Relaxed structures from a DFT study of C on N's site next to Mg on Al's site in AlN (P63mc)

They can include metastable forms and reference structures, such as a clean host or a free molecule. Learned potentials proposed many of the starting structures, and made any amorphous part.

A periodic cell (Al149CMgN149, net moment 2 μB), relaxed in DD-r2SCAN (23.6% exact exchange):
300
Lattice="15.468 0 0 -7.734 13.3956 0 0 0 14.8518" pbc="T T T"
Al 0 1.787 0
Al 3.089 1.779 0
Al 6.19 1.779 0
Al 9.28 1.787 0
Al 12.374 1.789 -0.001
Al 4.64 4.427 0
Al -1.548 4.466 0
Al 1.548 4.465 -0.001
Al 7.731 4.465 -0.001
Al 10.827 4.466 0
Al -3.094 7.144 0
Al -0.004 7.143 0.003
Al 9.284 7.143 0.003
Al 3.067 7.162 0.003
Al 6.213 7.162 0.003
Al -4.641 9.823 0.001
Al -1.548 9.823 0.001
Al 1.544 9.83 0
Al 7.735 9.83 0
Al -3.094 12.5 0
Al 3.092 12.507 -0.001
Al 6.187 12.507 -0.001
N -0.002 1.788 1.892
N 3.079 1.753 1.888
N 6.201 1.753 1.888
N 9.282 1.788 1.892
N 12.374 1.79 1.89
N 4.64 4.31 1.852
N -1.549 4.464 1.892
N 1.547 4.465 1.895
N 7.732 4.465 1.895
N 10.828 4.464 1.892
N -3.094 7.144 1.891
N -0.026 7.145 1.894
N 9.305 7.145 1.894
N 2.974 7.223 1.861
N 6.306 7.223 1.861
N -4.638 9.823 1.892
N -1.55 9.823 1.892
N 4.64 9.837 1.89
N 1.53 9.853 1.889
N 7.75 9.853 1.889
N -6.187 12.501 1.888
N -3.094 12.494 1.891
N -0.002 12.501 1.888
N 3.092 12.512 1.891
N 6.187 12.512 1.891
Mg 4.64 6.241 2.28
Al 1.539 0.884 2.473
Al 4.64 0.885 2.469
Al 7.741 0.884 2.473
Al 10.828 0.9 2.474
Al 13.919 0.9 2.474
Al 3.092 3.54 2.464
Al 6.187 3.54 2.464
Al 0.001 3.574 2.474
Al 9.278 3.574 2.474
Al 12.374 3.573 2.475
Al -1.555 6.25 2.474
Al 10.834 6.25 2.474
Al 1.534 6.263 2.462
Al 7.745 6.263 2.462
Al -3.094 8.929 2.473
Al -0.001 8.933 2.469
Al 9.28 8.933 2.469
Al 3.076 8.954 2.459
Al 6.204 8.954 2.459
Al -4.642 11.608 2.472
Al -1.546 11.608 2.472
Al 1.543 11.623 2.473
Al 4.64 11.62 2.472
Al 7.736 11.623 2.473
N 1.534 0.881 4.367
N 4.64 0.88 4.367
N 7.745 0.881 4.367
N 10.828 0.903 4.366
N 13.919 0.903 4.366
N 3.068 3.52 4.365
N 6.21 3.521 4.365
N 0.001 3.577 4.369
N 9.278 3.578 4.369
N 12.374 3.576 4.367
N -1.549 6.25 4.368
N 1.553 6.258 4.37
N 7.726 6.258 4.37
N 10.828 6.25 4.368
N -3.094 8.928 4.366
N 0.001 8.933 4.367
N 9.278 8.933 4.367
N 3.081 8.988 4.363
N 6.199 8.989 4.363
N -4.643 11.606 4.367
N -1.545 11.606 4.367
N 1.545 11.628 4.366
N 4.64 11.631 4.366
N 7.735 11.628 4.366
C 4.641 6.182 4.514
Al -0.001 1.789 4.95
Al 9.28 1.79 4.95
Al -4.639 9.822 4.949
Al -1.55 9.822 4.949
Al 4.64 9.855 4.949
Al -3.094 12.492 4.949
Al 3.092 12.517 4.95
Al 6.188 12.517 4.95
Al 3.079 1.749 4.952
Al 6.2 1.749 4.952
Al 12.374 1.792 4.951
Al 4.639 4.295 4.975
Al -1.547 4.465 4.951
Al 1.554 4.46 4.951
Al 7.725 4.46 4.951
Al 10.826 4.465 4.951
Al -3.094 7.144 4.952
Al -0.013 7.148 4.95
Al 9.292 7.149 4.95
Al 2.999 7.261 4.983
Al 6.28 7.261 4.983
Al 1.529 9.857 4.951
Al 7.75 9.857 4.951
Al -6.187 12.501 4.953
Al -0.002 12.501 4.953
N 0 1.787 6.842
N 3.091 1.774 6.845
N 6.189 1.774 6.845
N 9.279 1.787 6.842
N 12.374 1.789 6.842
N -1.547 4.466 6.842
N 1.55 4.464 6.844
N 7.729 4.464 6.844
N 10.826 4.466 6.842
N -3.094 7.144 6.842
N 0.001 7.144 6.841
N 9.279 7.144 6.841
N 3.088 7.157 6.848
N 6.192 7.157 6.849
N -4.641 9.821 6.841
N -1.547 9.821 6.841
N 1.545 9.828 6.843
N 4.64 9.832 6.843
N 7.734 9.828 6.843
N -6.187 12.499 6.844
N -3.094 12.496 6.841
N -0.001 12.499 6.844
N 3.092 12.507 6.842
N 6.188 12.507 6.842
N 4.64 4.431 6.861
Al 1.543 0.888 7.43
Al 4.64 0.884 7.429
Al 7.737 0.888 7.43
Al 10.827 0.897 7.427
Al 13.92 0.897 7.427
Al -0.001 3.572 7.425
Al 3.084 3.556 7.44
Al 6.195 3.556 7.44
Al 9.281 3.572 7.425
Al 12.374 3.574 7.427
Al 1.54 6.245 7.433
Al 4.64 6.238 7.409
Al 7.74 6.246 7.433
Al -1.549 6.251 7.427
Al 10.828 6.251 7.427
Al -3.094 8.93 7.427
Al -0.001 8.932 7.427
Al 3.094 8.949 7.44
Al 6.185 8.949 7.441
Al 9.281 8.932 7.427
Al -4.641 11.606 7.427
Al -1.548 11.606 7.427
Al 1.546 11.614 7.43
Al 4.64 11.62 7.427
Al 7.733 11.614 7.43
N 1.544 0.891 9.318
N 4.64 0.889 9.317
N 7.735 0.891 9.318
N 10.827 0.895 9.317
N 13.92 0.895 9.317
N -0.001 3.573 9.315
N 3.091 3.568 9.325
N 6.189 3.568 9.325
N 9.281 3.573 9.315
N 12.374 3.574 9.317
N 4.64 6.248 9.303
N -1.547 6.252 9.316
N 1.548 6.252 9.318
N 7.731 6.252 9.318
N 10.826 6.252 9.316
N -3.094 8.93 9.317
N 0 8.93 9.316
N 3.094 8.931 9.323
N 6.186 8.931 9.323
N 9.28 8.93 9.316
N -4.641 11.607 9.317
N -1.547 11.607 9.317
N 1.548 11.61 9.318
N 4.64 11.613 9.316
N 7.732 11.61 9.318
Al -0.001 1.787 9.902
Al 3.093 1.78 9.904
Al 6.187 1.78 9.904
Al 9.28 1.787 9.902
Al 12.374 1.788 9.902
Al -1.547 4.466 9.902
Al 1.544 4.463 9.904
Al 4.64 4.465 9.904
Al 7.735 4.463 9.904
Al 10.827 4.466 9.902
Al -3.094 7.144 9.902
Al -0.001 7.145 9.903
Al 3.098 7.142 9.906
Al 6.182 7.142 9.906
Al 9.281 7.145 9.903
Al -4.641 9.822 9.903
Al -1.548 9.822 9.903
Al 1.544 9.825 9.904
Al 4.64 9.829 9.906
Al 7.736 9.825 9.904
Al -6.188 12.501 9.903
Al -3.094 12.499 9.903
Al -0.001 12.501 9.903
Al 3.093 12.506 9.903
Al 6.186 12.506 9.903
N -0.001 1.787 11.791
N 3.093 1.781 11.79
N 6.186 1.781 11.79
N 9.28 1.787 11.791
N 12.374 1.788 11.792
N -1.547 4.466 11.791
N 1.544 4.465 11.788
N 4.64 4.468 11.797
N 7.736 4.465 11.788
N 10.827 4.466 11.791
N -3.094 7.144 11.791
N -0.001 7.145 11.79
N 3.097 7.142 11.797
N 6.182 7.142 11.797
N 9.281 7.145 11.79
N -4.641 9.822 11.792
N -1.547 9.822 11.792
N 1.544 9.825 11.79
N 4.64 9.828 11.789
N 7.735 9.825 11.79
N -6.187 12.501 11.791
N -3.094 12.5 11.792
N -0.001 12.501 11.791
N 3.093 12.505 11.791
N 6.186 12.505 11.791
Al 1.545 0.892 12.376
Al 4.64 0.891 12.378
Al 7.734 0.892 12.376
Al 10.827 0.895 12.377
Al 13.92 0.895 12.377
Al -0.001 3.573 12.379
Al 3.089 3.569 12.372
Al 6.19 3.569 12.372
Al 9.28 3.573 12.379
Al 12.374 3.574 12.377
Al 1.544 6.25 12.375
Al 4.64 6.25 12.405
Al 7.735 6.25 12.375
Al -1.547 6.251 12.377
Al 10.827 6.251 12.377
Al -3.094 8.93 12.378
Al 0 8.93 12.379
Al 3.093 8.934 12.374
Al 6.186 8.934 12.374
Al 9.28 8.93 12.379
Al -4.641 11.608 12.377
Al -1.547 11.608 12.377
Al 1.546 11.611 12.376
Al 4.64 11.613 12.378
Al 7.733 11.611 12.376
N 1.542 0.89 14.264
N 4.64 0.89 14.267
N 7.737 0.89 14.264
N 10.827 0.896 14.267
N 13.92 0.896 14.267
N -0.002 3.572 14.268
N 3.081 3.561 14.253
N 6.198 3.561 14.253
N 9.282 3.572 14.268
N 12.374 3.574 14.267
N 1.536 6.247 14.257
N 4.64 6.249 14.311
N 7.744 6.247 14.257
N -1.55 6.251 14.266
N 10.829 6.251 14.266
N -3.094 8.93 14.268
N -0.001 8.93 14.269
N 3.092 8.945 14.256
N 6.188 8.945 14.256
N 9.28 8.93 14.269
N -4.641 11.608 14.267
N -1.547 11.608 14.267
N 1.547 11.614 14.264
N 4.64 11.616 14.267
N 7.733 11.615 14.264
Al 4.64 9.828 14.849
Al -6.188 12.503 14.85
Al 0 12.503 14.85

A periodic cell (Al149CMgN149, charge -1, net moment 1 μB), relaxed in DD-r2SCAN (23.6% exact exchange):
300
Lattice="15.468 0 0 -7.734 13.3956 0 0 0 14.8518" pbc="T T T"
Al -0.001 1.787 0.001
Al 3.09 1.786 0.001
Al 6.188 1.786 0.001
Al 9.279 1.787 0.001
Al 12.373 1.786 0.001
Al 4.639 4.444 0.011
Al -1.548 4.466 0.001
Al 1.549 4.467 0
Al 7.729 4.467 0
Al 10.826 4.466 0.001
Al -3.095 7.144 0
Al -0.002 7.143 0.001
Al 9.28 7.143 0.001
Al 3.074 7.155 0.011
Al 6.204 7.155 0.011
Al -4.642 9.823 0.001
Al -1.547 9.823 0.001
Al 1.547 9.826 0.001
Al 4.639 9.82 0
Al 7.732 9.825 0.001
Al -6.189 12.503 0
Al -3.095 12.504 0.001
Al -0.001 12.503 0
Al 3.092 12.502 0.001
Al 6.186 12.502 0.001
N -0.005 1.785 1.892
N 3.078 1.758 1.887
N 6.2 1.758 1.887
N 9.283 1.785 1.892
N 12.373 1.786 1.891
N 4.639 4.326 1.857
N -1.551 4.463 1.892
N 1.542 4.464 1.891
N 7.736 4.464 1.891
N 10.829 4.463 1.892
N -3.095 7.145 1.889
N -0.033 7.147 1.887
N 9.311 7.147 1.887
N 2.971 7.214 1.857
N 6.307 7.215 1.857
N -4.638 9.826 1.891
N -1.552 9.826 1.891
N 1.528 9.85 1.887
N 4.639 9.827 1.891
N 7.75 9.85 1.887
N -6.188 12.502 1.889
N -3.095 12.498 1.891
N -0.002 12.502 1.889
N 3.093 12.506 1.892
N 6.185 12.506 1.892
Mg 4.639 6.252 2.405
Al 1.541 0.887 2.476
Al 4.639 0.892 2.471
Al 7.738 0.887 2.476
Al 10.828 0.894 2.477
Al 13.918 0.894 2.477
Al 0.001 3.574 2.477
Al 3.095 3.551 2.472
Al 6.183 3.551 2.472
Al 9.277 3.574 2.477
Al 12.373 3.571 2.477
Al -1.556 6.251 2.476
Al 1.528 6.264 2.472
Al 7.75 6.264 2.472
Al 10.835 6.251 2.476
Al -3.095 8.93 2.474
Al -0.003 8.931 2.471
Al 3.072 8.939 2.472
Al 6.206 8.939 2.472
Al 9.281 8.931 2.471
Al -4.642 11.61 2.474
Al -1.548 11.61 2.474
Al 1.542 11.617 2.476
Al 4.639 11.607 2.477
Al 7.736 11.617 2.476
N 1.537 0.882 4.368
N 4.639 0.883 4.367
N 7.741 0.882 4.368
N 10.828 0.894 4.368
N 13.918 0.894 4.368
N 3.07 3.528 4.367
N 6.208 3.528 4.367
N -0.005 3.57 4.369
N 9.283 3.57 4.369
N 12.373 3.57 4.368
N -1.562 6.249 4.368
N 10.84 6.249 4.368
N 1.496 6.255 4.366
N 7.782 6.255 4.366
N -3.095 8.931 4.367
N -0.01 8.936 4.367
N 9.288 8.936 4.367
N 3.065 8.972 4.366
N 6.213 8.972 4.366
N -4.642 11.61 4.367
N -1.548 11.61 4.367
N 1.54 11.623 4.368
N 4.639 11.614 4.369
N 7.738 11.623 4.368
C 4.639 6.251 4.555
Al -0.002 1.786 4.95
Al 9.28 1.786 4.95
Al -1.548 4.465 4.95
Al 1.552 4.469 4.944
Al 7.726 4.469 4.944
Al 10.826 4.465 4.95
Al 4.639 9.816 4.944
Al 3.093 12.503 4.95
Al 6.185 12.503 4.95
Al 3.084 1.766 4.951
Al 6.194 1.766 4.951
Al 12.373 1.786 4.951
Al 4.639 4.388 4.952
Al -3.095 7.146 4.954
Al -0.023 7.147 4.951
Al 9.301 7.147 4.951
Al 3.025 7.183 4.951
Al 6.253 7.183 4.951
Al -4.639 9.825 4.95
Al -1.551 9.825 4.95
Al 1.532 9.841 4.951
Al 7.746 9.841 4.951
Al -6.188 12.502 4.954
Al -3.095 12.499 4.95
Al -0.002 12.502 4.954
N -0.002 1.785 6.843
N 3.089 1.775 6.845
N 6.189 1.775 6.845
N 9.28 1.785 6.843
N 12.373 1.786 6.843
N -1.55 4.465 6.843
N 1.544 4.465 6.842
N 7.734 4.465 6.842
N 10.828 4.465 6.843
N -3.095 7.146 6.845
N -0.012 7.147 6.845
N 9.29 7.147 6.845
N -4.639 9.825 6.843
N -1.551 9.825 6.843
N 1.538 9.832 6.845
N 4.639 9.825 6.842
N 7.74 9.832 6.845
N -6.187 12.502 6.845
N -3.095 12.5 6.843
N -0.003 12.502 6.845
N 3.091 12.504 6.843
N 6.187 12.504 6.843
N 4.639 4.433 6.862
N 3.065 7.16 6.861
N 6.213 7.16 6.861
Al 1.544 0.891 7.428
Al 4.639 0.89 7.426
Al 7.734 0.891 7.428
Al 10.826 0.893 7.426
Al 13.92 0.893 7.426
Al -0.001 3.573 7.422
Al 3.088 3.565 7.428
Al 6.19 3.565 7.428
Al 9.279 3.573 7.422
Al 12.373 3.572 7.426
Al -1.551 6.251 7.428
Al 1.537 6.251 7.428
Al 4.639 6.251 7.372
Al 7.741 6.251 7.428
Al 10.829 6.251 7.428
Al -3.095 8.931 7.427
Al -0.004 8.932 7.426
Al 3.088 8.938 7.428
Al 6.19 8.938 7.428
Al 9.282 8.932 7.426
Al -4.641 11.609 7.427
Al -1.549 11.609 7.427
Al 1.544 11.612 7.428
Al 4.639 11.609 7.422
Al 7.734 11.612 7.428
N 1.543 0.892 9.318
N 4.639 0.891 9.317
N 7.735 0.892 9.318
N 10.827 0.894 9.317
N 13.919 0.894 9.317
N -0.004 3.571 9.314
N 3.088 3.568 9.32
N 6.19 3.568 9.32
N 9.282 3.571 9.314
N 12.373 3.572 9.317
N 1.54 6.25 9.319
N 7.738 6.25 9.319
N -1.55 6.25 9.318
N 4.639 6.251 9.29
N 10.828 6.25 9.318
N -3.095 8.931 9.318
N -0.003 8.932 9.317
N 3.091 8.936 9.319
N 6.187 8.936 9.319
N 9.281 8.932 9.317
N -4.641 11.61 9.318
N -1.548 11.61 9.319
N 1.545 11.612 9.318
N 4.639 11.613 9.314
N 7.733 11.612 9.318
Al -0.002 1.787 9.901
Al 3.092 1.785 9.901
Al 6.186 1.785 9.901
Al 9.28 1.787 9.901
Al 12.373 1.786 9.901
Al -1.548 4.465 9.901
Al 1.543 4.464 9.899
Al 4.639 4.471 9.888
Al 7.735 4.464 9.899
Al 10.826 4.464 9.901
Al -3.095 7.144 9.902
Al -0.002 7.145 9.901
Al 3.097 7.142 9.888
Al 6.181 7.142 9.888
Al 9.28 7.145 9.901
Al -4.642 9.824 9.903
Al -1.548 9.824 9.903
Al 1.545 9.824 9.901
Al 4.639 9.826 9.899
Al 7.733 9.824 9.901
Al -6.189 12.503 9.902
Al -3.095 12.503 9.903
Al -0.001 12.503 9.902
Al 3.093 12.503 9.901
Al 6.185 12.503 9.901
N -0.002 1.786 11.791
N 3.092 1.783 11.789
N 6.186 1.783 11.789
N 9.28 1.786 11.791
N 12.373 1.786 11.792
N -1.549 4.465 11.791
N 1.542 4.463 11.785
N 4.639 4.469 11.784
N 7.736 4.464 11.785
N 10.827 4.465 11.791
N -3.095 7.145 11.791
N -0.004 7.146 11.788
N 3.095 7.143 11.784
N 6.183 7.143 11.784
N 9.282 7.146 11.788
N -4.641 9.824 11.793
N -1.549 9.824 11.792
N 1.543 9.825 11.788
N 4.639 9.827 11.785
N 7.735 9.825 11.788
N -6.188 12.503 11.791
N -3.095 12.502 11.793
N -0.002 12.503 11.791
N 3.093 12.504 11.791
N 6.185 12.504 11.791
Al 1.545 0.894 12.376
Al 4.639 0.894 12.377
Al 7.733 0.894 12.376
Al 10.826 0.893 12.378
Al 13.92 0.893 12.378
Al 0 3.573 12.378
Al 3.092 3.573 12.37
Al 6.186 3.573 12.37
Al 9.278 3.573 12.378
Al 12.373 3.573 12.378
Al -1.548 6.251 12.376
Al 1.546 6.251 12.37
Al 4.639 6.252 12.392
Al 7.732 6.251 12.37
Al 10.826 6.251 12.376
Al -3.095 8.93 12.378
Al -0.001 8.93 12.377
Al 3.093 8.931 12.37
Al 6.185 8.931 12.37
Al 9.279 8.93 12.377
Al -4.642 11.61 12.378
Al -1.548 11.61 12.378
Al 1.546 11.609 12.376
Al 4.639 11.609 12.378
Al 7.732 11.609 12.376
N 1.542 0.891 14.264
N 4.639 0.892 14.266
N 7.736 0.891 14.264
N 10.827 0.894 14.267
N 13.919 0.894 14.267
N -0.004 3.571 14.267
N 3.084 3.566 14.251
N 6.194 3.566 14.251
N 9.282 3.571 14.267
N 12.373 3.572 14.267
N -1.551 6.25 14.264
N 1.535 6.247 14.251
N 7.743 6.247 14.251
N 10.829 6.25 14.264
N 4.639 6.252 14.289
N -3.095 8.931 14.267
N -0.002 8.931 14.266
N 3.091 8.941 14.251
N 6.187 8.941 14.251
N 9.28 8.931 14.266
N -4.642 11.61 14.267
N -1.548 11.61 14.267
N 1.545 11.613 14.264
N 4.639 11.612 14.267
N 7.733 11.613 14.264

A periodic cell (Al149CMgN149, charge -2), relaxed in DD-r2SCAN (23.6% exact exchange):
300
Lattice="15.468 0 0 -7.734 13.3956 0 0 0 14.8518" pbc="T T T"
Al 0 1.788 0.002
Al 3.092 1.794 0
Al 6.186 1.794 0
Al 9.278 1.788 0.002
Al 12.373 1.786 0.002
Al -1.546 4.466 0.002
Al 4.639 4.454 0.003
Al 10.824 4.466 0.002
Al -3.095 7.143 0.001
Al 0.005 7.141 0
Al 9.273 7.141 0
Al 3.082 7.15 0.003
Al 6.196 7.15 0.003
Al -4.644 9.822 0.002
Al -1.546 9.822 0.002
Al 1.552 9.82 0
Al 7.726 9.82 0
Al -6.19 12.504 0.001
Al -3.095 12.506 0.002
Al 0 12.504 0.001
Al 3.093 12.5 0.002
Al 6.185 12.5 0.002
N 4.639 4.325 1.832
N 2.97 7.215 1.832
N 6.308 7.215 1.832
N -0.005 1.786 1.892
N 3.078 1.76 1.885
N 6.2 1.76 1.885
N 9.283 1.786 1.892
N 12.373 1.786 1.892
N -1.551 4.463 1.892
N 1.544 4.464 1.886
N 7.734 4.464 1.886
N 10.829 4.463 1.892
N -3.095 7.145 1.889
N -0.031 7.145 1.885
N 9.309 7.145 1.885
N -4.638 9.826 1.891
N -1.552 9.826 1.891
N 1.53 9.849 1.885
N 4.639 9.826 1.886
N 7.748 9.849 1.885
N -6.188 12.503 1.889
N -3.095 12.499 1.891
N -0.001 12.503 1.889
N 3.093 12.506 1.892
N 6.185 12.506 1.892
Al 1.543 0.889 2.477
Al 4.639 0.897 2.471
Al 7.735 0.889 2.477
Al 10.827 0.893 2.478
Al 13.919 0.893 2.478
Al 0.007 3.577 2.477
Al 3.106 3.562 2.474
Al 6.172 3.562 2.474
Al 9.271 3.577 2.477
Al 12.373 3.572 2.478
Al -1.553 6.251 2.477
Al 1.543 6.268 2.474
Mg 4.639 6.251 2.51
Al 7.735 6.268 2.474
Al 10.831 6.251 2.477
Al -3.095 8.929 2.474
Al 0.002 8.929 2.471
Al 3.077 8.924 2.474
Al 6.201 8.924 2.474
Al 9.276 8.929 2.471
Al -4.643 11.61 2.474
Al -1.547 11.61 2.474
Al 1.543 11.614 2.477
Al 4.639 11.6 2.477
Al 7.735 11.614 2.477
N 1.538 0.882 4.368
N 4.639 0.881 4.367
N 7.741 0.882 4.368
N 10.828 0.894 4.369
N 13.918 0.894 4.369
N 3.072 3.527 4.366
N 6.206 3.527 4.366
N -0.003 3.571 4.369
N 9.281 3.571 4.369
N 12.373 3.571 4.369
N -1.562 6.25 4.368
N 1.496 6.257 4.366
N 7.782 6.257 4.366
N 10.84 6.25 4.368
N -3.095 8.931 4.367
N -0.012 8.937 4.367
N 9.29 8.937 4.367
N 3.063 8.971 4.366
N 6.215 8.971 4.366
N -4.641 11.609 4.367
N -1.549 11.609 4.367
N 1.539 11.622 4.368
N 4.639 11.612 4.369
N 7.739 11.622 4.368
C 4.639 6.251 4.59
Al 0.001 1.788 4.948
Al 9.277 1.788 4.948
Al -1.545 4.466 4.948
Al 1.564 4.476 4.942
Al 7.714 4.476 4.942
Al 10.823 4.466 4.948
Al -4.64 9.825 4.95
Al -1.55 9.825 4.95
Al 4.639 9.802 4.941
Al -3.095 12.501 4.95
Al 3.093 12.5 4.948
Al 6.185 12.5 4.948
Al 3.087 1.774 4.951
Al 6.191 1.774 4.951
Al 12.373 1.786 4.95
Al 4.639 4.438 4.965
Al -3.095 7.145 4.953
Al -0.015 7.146 4.951
Al 9.293 7.146 4.951
Al 3.068 7.158 4.965
Al 6.21 7.158 4.965
Al 1.537 9.835 4.951
Al 7.741 9.835 4.951
Al -6.188 12.502 4.953
Al -0.002 12.502 4.953
N -0.003 1.784 6.842
N 3.084 1.765 6.846
N 6.194 1.765 6.846
N 9.281 1.784 6.842
N 12.373 1.786 6.843
N -1.551 4.465 6.842
N 1.543 4.464 6.843
N 7.735 4.464 6.843
N 10.829 4.465 6.842
N -3.095 7.147 6.845
N -0.023 7.148 6.846
N 9.301 7.148 6.846
N -4.638 9.826 6.843
N -1.552 9.826 6.843
N 1.531 9.841 6.846
N 4.639 9.827 6.843
N 7.747 9.841 6.846
N -6.187 12.502 6.845
N -3.095 12.498 6.843
N -0.003 12.502 6.845
N 3.091 12.506 6.842
N 6.187 12.506 6.842
N 4.639 4.381 6.886
N 3.019 7.187 6.886
N 6.259 7.187 6.886
Al 4.639 6.251 7.192
Al 1.543 0.889 7.427
Al 4.639 0.892 7.424
Al 7.735 0.889 7.427
Al 10.826 0.893 7.425
Al 13.92 0.893 7.424
Al 0.001 3.574 7.419
Al 3.088 3.557 7.431
Al 6.191 3.557 7.431
Al 9.277 3.574 7.419
Al 12.373 3.572 7.425
Al -1.553 6.251 7.427
Al 1.53 6.255 7.431
Al 7.748 6.255 7.431
Al 10.831 6.251 7.427
Al -3.095 8.931 7.426
Al -0.003 8.931 7.424
Al 3.082 8.942 7.431
Al 6.196 8.942 7.431
Al 9.281 8.931 7.424
Al -4.641 11.609 7.426
Al -1.549 11.609 7.426
Al 1.543 11.614 7.427
Al 4.639 11.607 7.419
Al 7.735 11.614 7.427
N 4.639 6.251 9.235
N 1.542 0.89 9.319
N 4.639 0.889 9.316
N 7.736 0.89 9.319
N 10.827 0.894 9.317
N 13.919 0.894 9.317
N -0.008 3.568 9.312
N 3.079 3.561 9.322
N 6.199 3.562 9.322
N 9.286 3.568 9.313
N 12.373 3.571 9.317
N -1.553 6.25 9.319
N 1.529 6.245 9.322
N 7.749 6.245 9.322
N 10.831 6.25 9.319
N -3.095 8.931 9.319
N -0.005 8.933 9.316
N 3.09 8.948 9.322
N 6.188 8.948 9.322
N 9.283 8.933 9.316
N -4.641 11.61 9.319
N -1.548 11.61 9.319
N 1.544 11.615 9.319
N 4.639 11.618 9.312
N 7.734 11.615 9.319
Al 4.639 4.485 9.847
Al 3.109 7.135 9.847
Al 6.169 7.135 9.847
Al -0.002 1.787 9.9
Al 3.092 1.785 9.899
Al 6.186 1.785 9.899
Al 9.28 1.787 9.9
Al 12.373 1.786 9.901
Al -1.548 4.464 9.9
Al 1.542 4.463 9.895
Al 7.736 4.463 9.895
Al 10.826 4.464 9.9
Al -3.095 7.144 9.903
Al -0.002 7.145 9.899
Al 9.281 7.145 9.899
Al -4.642 9.823 9.902
Al -1.548 9.823 9.902
Al 1.545 9.825 9.899
Al 4.639 9.828 9.895
Al 7.733 9.825 9.899
Al -6.189 12.503 9.903
Al -3.095 12.503 9.902
Al -0.001 12.503 9.903
Al 3.093 12.503 9.9
Al 6.185 12.503 9.9
N -0.003 1.786 11.791
N 3.092 1.78 11.787
N 6.186 1.78 11.787
N 9.281 1.786 11.791
N 12.373 1.786 11.792
N -1.549 4.464 11.791
N 1.539 4.462 11.78
N 4.639 4.468 11.758
N 7.739 4.462 11.78
N 10.827 4.464 11.791
N -3.095 7.145 11.792
N -0.007 7.148 11.787
N 3.095 7.143 11.758
N 6.184 7.143 11.758
N 9.285 7.148 11.787
N -4.64 9.824 11.792
N -1.55 9.824 11.793
N 1.54 9.827 11.787
N 4.639 9.831 11.78
N 7.738 9.827 11.787
N -6.188 12.502 11.792
N -3.095 12.501 11.793
N -0.002 12.502 11.792
N 3.093 12.504 11.791
N 6.186 12.504 11.791
Al 1.546 0.895 12.377
Al 4.639 0.895 12.377
Al 7.732 0.895 12.377
Al 10.825 0.893 12.378
Al 13.92 0.893 12.378
Al 0.001 3.574 12.377
Al 3.096 3.577 12.356
Al 6.182 3.577 12.356
Al 9.277 3.574 12.377
Al 12.373 3.573 12.378
Al -1.546 6.252 12.377
Al 1.551 6.252 12.356
Al 4.639 6.252 12.364
Al 7.727 6.252 12.356
Al 10.824 6.252 12.377
Al -3.095 8.93 12.378
Al 0 8.93 12.377
Al 3.094 8.925 12.356
Al 6.184 8.925 12.356
Al 9.278 8.93 12.377
Al -4.642 11.61 12.378
Al -1.548 11.61 12.378
Al 1.546 11.608 12.377
Al 4.639 11.607 12.377
Al 7.732 11.608 12.377
N 3.083 3.567 14.237
N 6.195 3.567 14.237
N 1.536 6.247 14.237
N 7.742 6.247 14.237
N 3.092 8.941 14.237
N 6.186 8.941 14.237
N 1.543 0.892 14.264
N 4.639 0.892 14.265
N 7.735 0.892 14.264
N 10.827 0.894 14.268
N 13.919 0.894 14.268
N -0.004 3.571 14.266
N 9.282 3.571 14.266
N 12.373 3.572 14.268
N -1.551 6.25 14.264
N 4.639 6.251 14.255
N 10.829 6.25 14.264
N -3.095 8.931 14.267
N -0.002 8.931 14.265
N 9.28 8.931 14.265
N -4.642 11.61 14.267
N -1.548 11.61 14.267
N 1.545 11.613 14.264
N 4.639 11.613 14.266
N 7.733 11.613 14.264
Al 1.554 4.47 14.847
Al 7.724 4.47 14.847
Al 4.639 9.814 14.847
